Relaxed structures from a DFT study of the ligand transfer O* + BF3 → O-BF2* + F*, which hands F to a top Si atom (originally bonded to 4 O) on amorphous SiO2 with 1.4 free OH per nm²

They can include metastable forms and reference structures, such as a clean host or a free molecule. Learned potentials proposed many of the starting structures, and made any amorphous part.

A slab (BF3H8O58Si29), relaxed in r2SCAN+rVV10 with the first 34 atoms held:
99
Lattice="12.0481 0 0 -0.1842 12.0409 0 0 0 25" pbc="T T F"
H 6.495 8.504 6
H 1.397 2.37 6.221
H 5.891 4.253 6.189
H 11.44 11.547 6.235
O 0.269 11.591 6.618
O 0.771 2.226 6.933
O 8.161 3.645 7.092
H 10.633 4.226 7.212
Si 6.606 3.958 7.436
Si 6.571 8.685 7.449
Si 0.771 0.764 7.654
O 7.192 10.182 7.744
H 2.94 4.14 7.884
Si 9.444 3.98 8.027
O 5.941 2.668 8.148
O 7.549 7.546 8.092
O 5.076 8.57 8.086
O 2.237 0.405 8.21
O 6.488 5.182 8.481
O 9.145 0.083 8.704
O 11.695 0.874 8.784
O 9.067 5.368 8.81
O 3.884 10.753 8.875
O 9.703 2.679 8.951
Si 7.654 6.183 8.968
Si 7.948 10.878 9.001
Si 3.326 0.06 9.347
Si 10.2 1.178 9.301
Si 4.285 9.267 9.312
O 8.806 9.659 9.647
O 2.968 8.441 9.835
O 6.863 11.426 10.101
O 5.329 9.28 10.562
O 2.308 11.819 10.685
Si 2.979 4.289 9.355
O 3.056 5.882 9.53
Si 5.341 2.504 9.633
O 4.482 1.143 9.651
O 4.337 3.699 10.005
O 1.746 3.629 10.2
O 6.599 2.636 10.635
O 7.396 6.399 10.555
Si 2.87 7.043 10.605
O 10.465 1.084 10.871
O 1.418 6.823 11.296
Si 9.104 9.521 11.279
O 9.166 3.249 11.54
O 4.097 7.121 11.672
O 10.519 10.165 11.724
Si 7.068 11.621 11.683
Si 7.733 2.516 11.755
Si 1.372 3.314 11.76
O 9.014 7.989 11.789
O 8.115 0.937 11.866
Si 10.456 2.307 11.925
O 11.812 3.169 11.876
Si 7.734 7.004 12.021
Si 5.053 8.421 11.955
O 7.948 10.333 12.085
Si 2.025 0.288 12.162
O 2.088 1.926 12.228
O 6.454 7.873 12.519
O 0.313 11.897 12.498
O 5.784 11.917 12.637
O 1.809 4.624 12.661
Si 1.217 6.148 12.755
O 4.303 9.385 13.001
Si 11.31 10.771 13.013
O 7.194 2.979 13.176
O 8.046 5.89 13.159
O 10.212 1.615 13.342
O 11.733 6.056 13.292
O 2.823 11.635 13.253
O 0.18 9.541 13.567
O 1.878 7.284 13.745
Si 3.614 10.437 14.016
O 10.235 11.351 14.126
Si 9.313 0.545 14.225
Si 6.249 0.075 14.273
O 7.683 11.725 14.316
Si 1.19 8.612 14.407
Si 7.479 2.654 14.743
Si 8.229 5.671 14.777
O 2.467 9.553 14.849
Si 11.386 6.186 14.872
O 4.851 11.161 14.861
O 6.213 1.574 14.968
O 9.816 5.972 15.099
O 8.78 1.775 15.224
O 7.72 4.183 15.281
O -0.023 7.737 15.33
O 7.365 6.734 15.625
O 0.219 5.105 15.675
H 7.817 7.544 15.882
F 9.98 8.833 15.958
B 11.231 8.604 16.46
F -0.02 9.721 16.525
H 0.252 5.137 16.634
F 11.239 7.809 17.562

A slab (BF3H8O58Si29), relaxed in r2SCAN+rVV10 with the first 34 atoms held:
99
Lattice="12.0481 0 0 -0.1842 12.0409 0 0 0 25" pbc="T T F"
H 6.495 8.504 6
H 1.397 2.37 6.221
H 5.891 4.253 6.189
H 11.44 11.547 6.235
O 0.269 11.591 6.618
O 0.771 2.226 6.933
O 8.161 3.645 7.092
H 10.633 4.226 7.212
Si 6.606 3.958 7.436
Si 6.571 8.685 7.449
Si 0.771 0.764 7.654
O 7.192 10.182 7.744
H 2.94 4.14 7.884
Si 9.444 3.98 8.027
O 5.941 2.668 8.148
O 7.549 7.546 8.092
O 5.076 8.57 8.086
O 2.237 0.405 8.21
O 6.488 5.182 8.481
O 9.145 0.083 8.704
O 11.695 0.874 8.784
O 9.067 5.368 8.81
O 3.884 10.753 8.875
O 9.703 2.679 8.951
Si 7.654 6.183 8.968
Si 7.948 10.878 9.001
Si 3.326 0.06 9.347
Si 10.2 1.178 9.301
Si 4.285 9.267 9.312
O 8.806 9.659 9.647
O 2.968 8.441 9.835
O 6.863 11.426 10.101
O 5.329 9.28 10.562
O 2.308 11.819 10.685
Si 2.983 4.289 9.355
O 3.06 5.882 9.528
O 4.481 1.143 9.65
Si 5.342 2.502 9.632
O 4.341 3.699 10.006
O 1.749 3.631 10.2
O 6.601 2.621 10.632
O 7.395 6.398 10.555
Si 2.871 7.043 10.604
O 10.461 1.082 10.872
O 1.418 6.822 11.291
Si 9.104 9.518 11.278
O 9.162 3.245 11.542
O 4.098 7.119 11.67
O 10.52 10.163 11.714
Si 7.067 11.616 11.685
Si 7.73 2.511 11.757
Si 1.369 3.316 11.758
O 9.014 7.986 11.786
O 8.117 0.931 11.883
Si 10.455 2.306 11.923
O 11.808 3.172 11.869
Si 7.735 7.002 12.021
Si 5.053 8.42 11.955
O 7.948 10.329 12.084
Si 2.024 0.286 12.162
O 2.081 1.927 12.23
O 6.454 7.871 12.519
O 0.313 11.892 12.497
O 5.781 11.911 12.636
O 1.793 4.625 12.665
Si 1.209 6.155 12.752
O 4.298 9.382 13.001
Si 11.31 10.762 13.006
O 7.182 2.982 13.172
O 8.05 5.888 13.158
O 10.222 1.622 13.346
O 11.723 6.088 13.288
O 2.822 11.636 13.253
O 0.179 9.528 13.55
O 1.881 7.281 13.744
Si 3.608 10.434 14.016
O 10.228 11.351 14.108
Si 9.307 0.544 14.211
Si 6.245 0.069 14.272
O 7.678 11.721 14.319
Si 1.186 8.607 14.406
Si 7.466 2.653 14.739
Si 8.233 5.661 14.775
O 2.459 9.554 14.848
Si 11.392 6.189 14.881
O 4.847 11.155 14.861
O 6.205 1.57 14.964
O 9.83 5.906 15.099
O 8.773 1.778 15.21
O 7.704 4.18 15.28
O -0.015 7.731 15.338
O 7.393 6.742 15.624
F 9.931 8.823 15.74
O 0.247 5.183 15.756
H 7.853 7.555 15.855
H 11.908 4.367 16.077
B 11.142 8.663 16.364
F -0.132 9.798 16.395
F 11.071 7.965 17.516

A slab (BF3H8O58Si29), relaxed in r2SCAN+rVV10 with the first 34 atoms held:
99
Lattice="12.0481 0 0 -0.1842 12.0409 0 0 0 25" pbc="T T F"
H 6.495 8.504 6
H 1.397 2.37 6.221
H 5.891 4.253 6.189
H 11.44 11.547 6.235
O 0.269 11.591 6.618
O 0.771 2.226 6.933
O 8.161 3.645 7.092
H 10.633 4.226 7.212
Si 6.606 3.958 7.436
Si 6.571 8.685 7.449
Si 0.771 0.764 7.654
O 7.192 10.182 7.744
H 2.94 4.14 7.884
Si 9.444 3.98 8.027
O 5.941 2.668 8.148
O 7.549 7.546 8.092
O 5.076 8.57 8.086
O 2.237 0.405 8.21
O 6.488 5.182 8.481
O 9.145 0.083 8.704
O 11.695 0.874 8.784
O 9.067 5.368 8.81
O 3.884 10.753 8.875
O 9.703 2.679 8.951
Si 7.654 6.183 8.968
Si 7.948 10.878 9.001
Si 3.326 0.06 9.347
Si 10.2 1.178 9.301
Si 4.285 9.267 9.312
O 8.806 9.659 9.647
O 2.968 8.441 9.835
O 6.863 11.426 10.101
O 5.329 9.28 10.562
O 2.308 11.819 10.685
Si 2.977 4.293 9.355
O 3.054 5.885 9.532
Si 5.34 2.506 9.634
O 4.483 1.143 9.652
O 4.336 3.701 10.003
O 1.744 3.627 10.196
O 6.595 2.642 10.646
O 7.391 6.406 10.552
Si 2.858 7.044 10.611
O 10.459 1.073 10.87
O 1.405 6.812 11.296
Si 9.114 9.529 11.275
O 9.172 3.244 11.543
O 4.097 7.124 11.668
O 10.53 10.168 11.721
Si 7.07 11.623 11.682
Si 7.734 2.519 11.76
Si 1.374 3.318 11.758
O 9.017 7.998 11.785
O 8.113 0.939 11.869
Si 10.459 2.295 11.921
O 11.814 3.154 11.876
Si 7.739 7.011 12.01
Si 5.049 8.422 11.957
O 7.958 10.34 12.084
Si 2.032 0.295 12.162
O 2.099 1.933 12.226
O 6.457 7.874 12.527
O 0.312 11.921 12.493
O 5.791 11.919 12.644
O 1.79 4.626 12.659
Si 1.218 6.16 12.776
O 4.314 9.386 13.015
Si 11.341 10.764 13.004
O 8.074 5.901 13.143
O 7.217 2.983 13.192
O 10.219 1.594 13.337
O 2.826 11.637 13.254
O 11.753 6.081 13.374
O 0.235 9.564 13.547
O 1.934 7.304 13.708
Si 3.608 10.436 14.027
O 10.254 11.326 14.134
Si 9.328 0.52 14.222
Si 6.259 0.076 14.278
O 7.693 11.708 14.32
Si 1.2 8.588 14.422
Si 7.527 2.647 14.752
Si 8.241 5.684 14.761
Si 11.385 6.381 14.946
O 2.468 9.565 14.871
O 4.857 11.166 14.865
O 6.252 1.573 14.98
O 9.792 6.12 15.116
O 8.815 1.745 15.237
O 7.841 4.167 15.283
O 0.049 7.813 15.348
H 7.174 7.559 15.372
F 2.655 4.761 15.504
O 7.223 6.627 15.588
O 0.096 5.313 15.941
H 11.703 4.482 16.137
B 2.154 5.267 16.621
F 2.269 6.567 16.839
F 1.888 4.455 17.63

A slab (BF3H8O58Si29), relaxed in r2SCAN+rVV10 with the first 34 atoms held:
99
Lattice="12.0481 0 0 -0.1842 12.0409 0 0 0 25" pbc="T T F"
H 6.495 8.504 6
H 1.397 2.37 6.221
H 5.891 4.253 6.189
H 11.44 11.547 6.235
O 0.269 11.591 6.618
O 0.771 2.226 6.933
O 8.161 3.645 7.092
H 10.633 4.226 7.212
Si 6.606 3.958 7.436
Si 6.571 8.685 7.449
Si 0.771 0.764 7.654
O 7.192 10.182 7.744
H 2.94 4.14 7.884
Si 9.444 3.98 8.027
O 5.941 2.668 8.148
O 7.549 7.546 8.092
O 5.076 8.57 8.086
O 2.237 0.405 8.21
O 6.488 5.182 8.481
O 9.145 0.083 8.704
O 11.695 0.874 8.784
O 9.067 5.368 8.81
O 3.884 10.753 8.875
O 9.703 2.679 8.951
Si 7.654 6.183 8.968
Si 7.948 10.878 9.001
Si 3.326 0.06 9.347
Si 10.2 1.178 9.301
Si 4.285 9.267 9.312
O 8.806 9.659 9.647
O 2.968 8.441 9.835
O 6.863 11.426 10.101
O 5.329 9.28 10.562
O 2.308 11.819 10.685
Si 3.042 4.289 9.376
O 4.466 1.146 9.641
Si 5.369 2.464 9.626
O 3.029 5.876 9.606
O 4.43 3.71 10.02
O 1.829 3.59 10.203
O 6.71 2.34 10.53
O 7.333 6.41 10.535
Si 2.824 7.064 10.658
O 10.394 1.071 10.88
Si 9.122 9.457 11.263
O 1.38 6.901 11.388
O 9.118 3.208 11.606
O 11.787 3.232 11.701
O 4.065 7.134 11.708
O 10.57 10.04 11.665
Si 7.064 11.549 11.7
Si 7.699 2.465 11.771
Si 1.362 3.354 11.75
O 8.974 7.932 11.778
Si 10.484 2.327 11.904
Si 7.656 6.995 12.009
Si 5.021 8.437 11.951
O 7.986 10.299 12.077
Si 1.997 0.299 12.152
O 8.17 0.867 12.174
O 1.992 1.935 12.245
O 6.425 7.918 12.523
O 0.312 11.812 12.469
O 1.776 4.675 12.645
O 5.76 11.848 12.598
Si 1.095 6.18 12.828
O 4.248 9.433 12.931
O 6.872 3.026 12.993
Si 11.261 10.726 12.98
O 7.845 5.831 13.105
O 2.85 11.727 13.233
O 11.617 5.863 13.295
O 10.378 1.663 13.351
O 0.047 9.551 13.741
Si 9.127 0.598 13.911
O 1.617 7.308 13.897
O 10.042 11.37 13.879
Si 3.601 10.487 13.961
Si 6.19 0.003 14.258
H 11.246 2.803 14.432
O 7.593 11.676 14.392
Si 7.131 2.669 14.569
Si 11.172 5.034 14.638
Si 1.182 8.735 14.579
O 11.795 3.56 14.702
Si 8.034 5.448 14.689
O 5.985 1.526 14.841
O 8.551 1.916 14.793
O 9.589 5.041 14.814
O 2.496 9.659 14.804
O 4.83 11.099 14.859
O 7.15 4.156 15.2
O 7.62 6.668 15.649
F 10.326 8.089 15.747
H 8.269 7.358 15.813
F 11.815 5.812 15.867
O 0.575 8.45 16.056
B 11.419 8.092 16.529
F 11.236 7.837 17.804

A slab (BF3H8O58Si29), relaxed in r2SCAN+rVV10 with the first 34 atoms held:
99
Lattice="12.0481 0 0 -0.1842 12.0409 0 0 0 25" pbc="T T F"
H 6.495 8.504 6
H 1.397 2.37 6.221
H 5.891 4.253 6.189
H 11.44 11.547 6.235
O 0.269 11.591 6.618
O 0.771 2.226 6.933
O 8.161 3.645 7.092
H 10.633 4.226 7.212
Si 6.606 3.958 7.436
Si 6.571 8.685 7.449
Si 0.771 0.764 7.654
O 7.192 10.182 7.744
H 2.94 4.14 7.884
Si 9.444 3.98 8.027
O 5.941 2.668 8.148
O 7.549 7.546 8.092
O 5.076 8.57 8.086
O 2.237 0.405 8.21
O 6.488 5.182 8.481
O 9.145 0.083 8.704
O 11.695 0.874 8.784
O 9.067 5.368 8.81
O 3.884 10.753 8.875
O 9.703 2.679 8.951
Si 7.654 6.183 8.968
Si 7.948 10.878 9.001
Si 3.326 0.06 9.347
Si 10.2 1.178 9.301
Si 4.285 9.267 9.312
O 8.806 9.659 9.647
O 2.968 8.441 9.835
O 6.863 11.426 10.101
O 5.329 9.28 10.562
O 2.308 11.819 10.685
Si 3.037 4.292 9.377
O 4.465 1.147 9.641
Si 5.366 2.467 9.626
O 3.02 5.879 9.61
O 4.426 3.713 10.018
O 1.826 3.593 10.209
O 6.7 2.352 10.541
O 7.329 6.411 10.532
Si 2.818 7.067 10.663
O 10.395 1.069 10.879
Si 9.127 9.457 11.263
O 1.376 6.903 11.399
O 9.118 3.207 11.604
O 11.782 3.233 11.702
O 4.062 7.135 11.71
O 10.576 10.033 11.673
Si 7.068 11.549 11.7
Si 7.699 2.463 11.775
Si 1.356 3.355 11.754
O 8.976 7.93 11.77
Si 10.482 2.324 11.902
Si 5.022 8.436 11.95
Si 7.656 6.999 12.003
O 7.992 10.301 12.076
Si 2 0.298 12.154
O 8.169 0.867 12.169
O 1.987 1.935 12.247
O 6.425 7.917 12.52
O 0.32 11.801 12.476
O 5.765 11.846 12.602
O 1.757 4.674 12.657
Si 1.082 6.183 12.839
O 4.253 9.436 12.927
O 6.892 3.022 13.013
Si 11.27 10.714 12.989
O 7.842 5.822 13.088
O 2.861 11.735 13.232
O 10.377 1.659 13.349
O 11.599 5.881 13.308
O 0.054 9.543 13.756
Si 9.141 0.587 13.921
O 1.618 7.303 13.909
O 10.056 11.365 13.889
Si 3.61 10.491 13.957
Si 6.017 12.036 14.26
H 11.165 2.836 14.434
O 7.603 11.671 14.39
Si 7.154 2.653 14.585
Si 1.194 8.734 14.593
O 11.711 3.587 14.725
Si 11.136 5.08 14.663
Si 7.99 5.468 14.673
O 8.571 1.901 14.816
O 2.509 9.662 14.801
O 6.002 1.516 14.853
O 9.556 5.149 14.882
O 4.839 11.093 14.862
O 7.174 4.138 15.224
O 7.46 6.76 15.47
F 10.373 8.132 15.83
F 11.832 5.829 15.88
O 0.628 8.46 16.086
H 7.366 6.738 16.423
B 11.471 8.117 16.581
F 11.33 7.851 17.863

A slab (BF3H8O58Si29), relaxed in r2SCAN+rVV10 with the first 34 atoms held:
99
Lattice="12.0481 0 0 -0.1842 12.0409 0 0 0 25" pbc="T T F"
H 6.495 8.504 6
H 1.397 2.37 6.221
H 5.891 4.253 6.189
H 11.44 11.547 6.235
O 0.269 11.591 6.618
O 0.771 2.226 6.933
O 8.161 3.645 7.092
H 10.633 4.226 7.212
Si 6.606 3.958 7.436
Si 6.571 8.685 7.449
Si 0.771 0.764 7.654
O 7.192 10.182 7.744
H 2.94 4.14 7.884
Si 9.444 3.98 8.027
O 5.941 2.668 8.148
O 7.549 7.546 8.092
O 5.076 8.57 8.086
O 2.237 0.405 8.21
O 6.488 5.182 8.481
O 9.145 0.083 8.704
O 11.695 0.874 8.784
O 9.067 5.368 8.81
O 3.884 10.753 8.875
O 9.703 2.679 8.951
Si 7.654 6.183 8.968
Si 7.948 10.878 9.001
Si 3.326 0.06 9.347
Si 10.2 1.178 9.301
Si 4.285 9.267 9.312
O 8.806 9.659 9.647
O 2.968 8.441 9.835
O 6.863 11.426 10.101
O 5.329 9.28 10.562
O 2.308 11.819 10.685
Si 2.949 4.302 9.367
O 4.471 1.153 9.649
Si 5.324 2.516 9.628
O 2.97 5.89 9.586
O 4.322 3.716 9.993
O 1.726 3.64 10.225
O 7.34 6.417 10.536
O 6.572 2.637 10.642
Si 2.835 7.068 10.654
O 10.475 1.098 10.874
Si 9.12 9.484 11.291
O 1.411 6.931 11.415
O 9.132 3.252 11.538
Si 7.714 2.495 11.747
O 4.089 7.125 11.691
Si 7.092 11.602 11.675
O 8.126 0.925 11.838
Si 1.325 3.358 11.784
O 8.977 7.946 11.79
O 10.545 10.072 11.812
Si 10.43 2.324 11.927
O 11.766 3.212 11.88
Si 5.041 8.431 11.94
Si 7.665 6.997 12.009
O 7.978 10.325 12.081
Si 2.031 0.305 12.163
O 2.015 1.946 12.237
O 6.436 7.916 12.529
O 0.362 11.802 12.541
O 5.809 11.882 12.629
O 1.726 4.678 12.698
Si 1.104 6.205 12.837
O 4.278 9.435 12.921
O 7.818 5.812 13.1
Si 11.331 10.716 13.097
O 7.174 2.905 13.183
O 11.578 6.043 13.196
O 2.915 11.749 13.235
O 10.203 1.632 13.349
O 0.152 9.526 13.802
O 1.688 7.28 13.944
Si 3.689 10.515 13.951
Si 9.326 0.564 14.239
O 10.252 11.375 14.165
Si 6.287 0.012 14.257
O 7.718 11.714 14.303
Si 1.313 8.732 14.607
Si 8.032 5.403 14.668
Si 10.919 6.017 14.685
Si 7.362 2.564 14.759
O 9.624 5.078 14.763
O 2.607 9.677 14.827
O 4.93 11.095 14.858
O 6.145 1.477 14.975
F 10.44 7.509 14.985
O 8.728 1.783 15.227
O 7.3 4.08 15.331
O 7.547 6.687 15.518
O -0.081 5.524 15.802
O 0.779 8.346 16.107
H 0.529 6.18 16.157
H 7.396 6.583 16.459
F 11.33 10.044 16.698
B 11.833 8.836 16.878
F 11.376 8.11 17.88

A slab (BF3H8O58Si29), relaxed in r2SCAN+rVV10 with the first 34 atoms held:
99
Lattice="12.0481 0 0 -0.1842 12.0409 0 0 0 25" pbc="T T F"
H 6.495 8.504 6
H 1.397 2.37 6.221
H 5.891 4.253 6.189
H 11.44 11.547 6.235
O 0.269 11.591 6.618
O 0.771 2.226 6.933
O 8.161 3.645 7.092
H 10.633 4.226 7.212
Si 6.606 3.958 7.436
Si 6.571 8.685 7.449
Si 0.771 0.764 7.654
O 7.192 10.182 7.744
H 2.94 4.14 7.884
Si 9.444 3.98 8.027
O 5.941 2.668 8.148
O 7.549 7.546 8.092
O 5.076 8.57 8.086
O 2.237 0.405 8.21
O 6.488 5.182 8.481
O 9.145 0.083 8.704
O 11.695 0.874 8.784
O 9.067 5.368 8.81
O 3.884 10.753 8.875
O 9.703 2.679 8.951
Si 7.654 6.183 8.968
Si 7.948 10.878 9.001
Si 3.326 0.06 9.347
Si 10.2 1.178 9.301
Si 4.285 9.267 9.312
O 8.806 9.659 9.647
O 2.968 8.441 9.835
O 6.863 11.426 10.101
O 5.329 9.28 10.562
O 2.308 11.819 10.685
Si 2.955 4.301 9.367
O 4.472 1.151 9.648
Si 5.327 2.512 9.627
O 2.986 5.891 9.578
O 4.327 3.713 9.996
O 1.731 3.644 10.225
O 7.338 6.418 10.536
O 6.583 2.622 10.631
Si 2.84 7.065 10.65
O 10.474 1.101 10.875
Si 9.118 9.488 11.29
O 1.415 6.913 11.404
O 9.133 3.251 11.54
Si 7.716 2.493 11.746
O 4.093 7.125 11.689
Si 7.088 11.603 11.676
Si 1.333 3.36 11.785
O 8.974 7.949 11.796
O 10.539 10.078 11.813
O 8.128 0.921 11.855
Si 10.436 2.328 11.929
O 11.771 3.215 11.879
Si 5.038 8.434 11.941
Si 7.661 6.998 12.007
O 7.972 10.322 12.082
Si 2.03 0.304 12.163
O 2.015 1.944 12.234
O 6.436 7.921 12.536
O 0.362 11.799 12.546
O 5.802 11.882 12.624
O 1.746 4.674 12.699
Si 1.122 6.202 12.838
O 4.277 9.435 12.924
O 7.815 5.828 13.112
Si 11.323 10.72 13.103
O 7.155 2.916 13.169
O 11.592 6.001 13.182
O 2.917 11.752 13.232
O 10.211 1.638 13.353
O 0.122 9.524 13.819
O 1.678 7.303 13.921
Si 3.679 10.513 13.952
Si 9.31 0.575 14.23
O 10.236 11.381 14.164
Si 6.274 0.016 14.254
O 7.706 11.714 14.31
Si 1.294 8.734 14.621
Si 7.334 2.578 14.747
O 9.614 5.004 14.72
Si 8.031 5.394 14.682
Si 10.938 5.9 14.658
O 2.591 9.684 14.819
O 4.924 11.092 14.856
O 6.124 1.484 14.961
F 10.459 7.38 15.054
O 8.705 1.799 15.206
O 7.262 4.092 15.318
H 7.881 7.489 15.47
O 0.036 5.384 15.659
O 7.604 6.593 15.672
O 0.783 8.387 16.121
H -0.016 5.574 16.598
F 10.946 9.591 16.811
B 11.72 8.522 16.859
F 11.41 7.575 17.74

A slab (BF3H8O58Si29), relaxed in r2SCAN+rVV10 with the first 34 atoms held:
99
Lattice="12.0481 0 0 -0.1842 12.0409 0 0 0 25" pbc="T T F"
H 6.495 8.504 6
H 1.397 2.37 6.221
H 5.891 4.253 6.189
H 11.44 11.547 6.235
O 0.269 11.591 6.618
O 0.771 2.226 6.933
O 8.161 3.645 7.092
H 10.633 4.226 7.212
Si 6.606 3.958 7.436
Si 6.571 8.685 7.449
Si 0.771 0.764 7.654
O 7.192 10.182 7.744
H 2.94 4.14 7.884
Si 9.444 3.98 8.027
O 5.941 2.668 8.148
O 7.549 7.546 8.092
O 5.076 8.57 8.086
O 2.237 0.405 8.21
O 6.488 5.182 8.481
O 9.145 0.083 8.704
O 11.695 0.874 8.784
O 9.067 5.368 8.81
O 3.884 10.753 8.875
O 9.703 2.679 8.951
Si 7.654 6.183 8.968
Si 7.948 10.878 9.001
Si 3.326 0.06 9.347
Si 10.2 1.178 9.301
Si 4.285 9.267 9.312
O 8.806 9.659 9.647
O 2.968 8.441 9.835
O 6.863 11.426 10.101
O 5.329 9.28 10.562
O 2.308 11.819 10.685
Si 2.95 4.302 9.367
O 4.472 1.152 9.649
Si 5.325 2.516 9.628
O 2.977 5.891 9.582
O 4.322 3.715 9.994
O 1.726 3.643 10.225
O 7.34 6.42 10.535
O 6.573 2.638 10.642
Si 2.835 7.067 10.652
O 10.478 1.102 10.875
Si 9.12 9.488 11.293
O 1.41 6.918 11.409
O 9.134 3.255 11.535
Si 7.717 2.496 11.745
O 4.088 7.126 11.692
Si 7.092 11.605 11.674
O 8.128 0.926 11.836
Si 1.331 3.36 11.786
O 8.977 7.948 11.793
O 10.54 10.077 11.821
Si 10.433 2.329 11.926
O 11.77 3.215 11.885
Si 5.039 8.432 11.94
Si 7.663 7.001 12.007
O 7.974 10.326 12.082
Si 2.032 0.304 12.164
O 2.015 1.944 12.235
O 6.434 7.917 12.53
O 0.365 11.797 12.548
O 5.808 11.887 12.626
O 1.743 4.676 12.699
Si 1.117 6.203 12.841
O 4.281 9.438 12.92
O 7.816 5.813 13.096
Si 11.328 10.718 13.108
O 7.178 2.908 13.181
O 11.589 6.002 13.192
O 2.921 11.755 13.232
O 10.199 1.641 13.35
O 0.13 9.526 13.827
O 1.679 7.299 13.928
Si 3.686 10.515 13.95
Si 9.323 0.572 14.241
O 10.252 11.387 14.176
Si 6.283 0.015 14.254
O 7.716 11.722 14.302
Si 1.304 8.735 14.624
O 9.61 5.044 14.748
Si 8.023 5.398 14.661
Si 10.948 5.921 14.677
Si 7.355 2.567 14.758
O 2.602 9.683 14.82
O 4.929 11.096 14.857
O 6.138 1.48 14.972
F 10.52 7.404 15.09
O 8.723 1.791 15.23
O 7.28 4.084 15.33
O 7.568 6.687 15.519
O 0.034 5.364 15.675
O 0.809 8.387 16.132
H 7.357 6.572 16.446
H 0.071 5.685 16.579
B 11.752 8.532 16.877
F 10.999 9.614 16.86
F 11.44 7.577 17.753
